Formula; Space group; System; Functional; Remark; Result
monoclinic HfO2; -; Sr_Hf–In_Hf complex; HSE; the host may rearrange around In_Hf–Sr_Hf(+2); "metastable double donor level (+2/+1) above E_v 0.44 eV; metastable double donor level (+2/+1) below E_c 5.25 eV"
baddeleyite (ZrO2); -; F_O–Ca_Zr complex; r²SCAN; -; metastable acceptor level (0/-1) above E_v 0.06 eV
HfZrO4; Pc; Al on Zr's site next to Sc on Hf's site, an ordered alloy; HSE; "Al_Zr–Sc_Hf(+2) can rearrange into a lower defect; the host may rearrange around Al_Zr–Sc_Hf(+2); Al_Zr–Sc_Hf can rearrange into a lower defect"; "metastable double donor level (+2/+1) above E_v 0.49 eV; metastable double donor level (+2/+1) below E_c 5.09 eV"
α-Al2O3; R-3c; F_O defect; HSE; -; "metastable donor level (+1/0) above E_v 8.04 eV; metastable donor level (+1/0) below E_c 0.06 eV; metastable acceptor level (0/-1) above E_v 7.00 eV; metastable acceptor level (0/-1) below E_c 1.11 eV"